Simulation summary

crystal & space group & case & method & remark & result \\
\hline
hexagonal SrMg$_{3}$Cu$_{2}$ & P6/mmm & lattice parameters set to SrMg$_{3}$Ag$_{2}$ values & HSE12 & - & calculated energy gap 0.00 eV \\
tetragonal SiCl$_{4}$ & I$\bar{4}$2m & lattice parameters set to SiBr$_{4}$ values & DD-RSH-CAM & - & calculated direct band gap 10.60 eV \\
tetragonal ScZrRuAu & P4mm & - & MACE-MPA-0 (machine-learned potential) & - & V/N 18.6 A^3/atom \\
Mg2LaScMn4Al2 & C222 & - & PET-OMat-S (machine-learned potential) & - & E$_{f}$ 0.14 eV/atom \\
CoCu4Sn & F-43m & - & DFT (PBEsol) & not the ground state & V/N 12.9 A^3/atom \\
CsScS2 & P63/mmc & -4.5% uniaxial strain along [1-100], other dimensions held & DFT (PBEsol) & - & minimum optical phonon frequency ω$_{min}$ at the Γ point (imaginary modes negative) 52.41 cm^-1 \\
triclinic HgGaBr$_{4}$ & P$\bar{1}$ & - & r2SCAN+D3(BJ) & without LO-TO splitting & highest phonon wavenumber at q = 0 (without LO–TO splitting) 295 cm^-1 \\
L12 Fe$_{3}$Al & - & - & MACE-MPA-0 (machine-learned potential) & - & V/N 11.8 A^3/atom \\